First-principles data

Within GGA-PBEsol, B impurity in the Σ17 (410)/[001] symmetrical tilt grain boundary of fcc Cu (0.79 nm² per solute atom) (remark: the same calculation in r2SCAN missed its lab check) is found to have a ΔE_seg for the lowest-energy segregation site, bulk Cu interstitial reference (negative = attractive) of -1.64 eV.

O segregated to the coincidence interface between Cu(111) and Mo(110) (areal solute density 1/1.11 nm⁻², commensurate 10:8 surface cells, θ = 5.3°, ε(Mo) = 0.3%, -1.7%) was studied in RPBE (remark: not checked against measurements; an idealized interface, with no sites tried inside the Mo), where its ΔE_seg for the lowest-energy segregation site, bulk Cu interstitial reference (negative = attractive) equals -1.66 eV.

Within GGA-PBEsol, N at the Cu/SiO₂ coincidence phase boundary, (111) plane of Cu against the O-terminated (0001) plane of α-quartz SiO₂ (one solute per 0.66 nm² of interface, lattice-matched at 4:1 surface cells with a 0° twist, mismatch strain of 2.8% and 2.8% taken up by SiO₂) (remark: not checked against measurements; an idealized interface, with no sites tried inside the SiO2) is found to have a ΔE_seg for the lowest-energy segregation site, bulk Cu interstitial reference (negative = attractive) of -0.70 eV.